Calculated properties

GaMgAgTe₃ (Cm), (51-2) face | r2SCAN+rVV10 | surface energy σ: 0.4 J m-2
Y₂AsS (R-3m), (10-17) face | r2SCAN | surface energy σ: 1.0 J m-2
Pd₄Te (Fdd2), (101) face | r2SCAN | surface energy σ: 1.0 J m-2
NiGeO₃ (R3c), (10-14) face | r2SCAN+U (remark: may be polar) | surface energy σ: 1.6 J m-2
HgCa₄Se₅ (R3m), (11-20) face | r2SCAN | surface energy σ: 0.4 J m-2
V₂Zn₃O₈ (Cmce), (131) face | r2SCAN | surface energy σ: 0.7 J m-2
pyrochlore Hf₂La₂O₇ (Fd-3m), (331) face | r2SCAN (remark: may be polar) | surface energy σ: 1.4 J m-2
pyrochlore Zr₂La₂O₇, (110) face | r2SCAN | surface energy σ: 1.3 J m-2
Ca2CdP2 (Cmc21), (011) surface | r2SCAN (remark: may be polar) | surface energy σ: 0.9 J m-2
Mn₃V₃Si₂ (R3m), (10-14) face | r2SCAN | surface energy σ: 2.1 J m-2
Sc6AsS3 (P21/m), (001) surface | r2SCAN | surface energy σ: 1.2 J m-2
Cd₃Te₂S (Cmc2₁), (110) face | r2SCAN+rVV10 | surface energy σ: 0.4 J m-2
Pd₂La₂O₇ (Fd-3m), (331) face | r2SCAN+rVV10 (remark: may be polar) | surface energy σ: 1.5 J m-2
Al₂InF₉ (P-3c1), (10-10) face | r2SCAN | surface energy σ: 1.0 J m-2
cementite (Fe₃C) (Pnma), (001) face | r2SCAN | surface energy σ: 2.2 J m-2
PtSi3P2 (P1), (-112) surface | r2SCAN | surface energy σ: 1.3 J m-2
PbCdGeAsP (P1), (01-1) face | r2SCAN (remark: perhaps lowered by a distortion) | surface energy σ: 0.5 J m-2
TiK₂F₆ (P-3m1), (10-12) face | r2SCAN+U+rVV10 | surface energy σ: 0.3 J m-2
ZnPdSm (P-62m), (20-21) face | r2SCAN | surface energy σ: 1.2 J m-2
Ni₂Se₃ (P-31c), (2-1-12) face | r2SCAN | surface energy σ: 0.5 J m-2
ZnGeAsP (I2₁2₁2₁), (102) face | r2SCAN | surface energy σ: 0.8 J m-2
NbTi₃C (C2/m), (10-2) face | r2SCAN | surface energy σ: 2.0 J m-2
La₃Sb₂S (Fddd), (103) face | r2SCAN+rVV10 | surface energy σ: 0.7 J m-2
Ga₂CuAsS₂ (I-4m2), (001) face | r2SCAN (remark: may be polar) | surface energy σ: 1.3 J m-2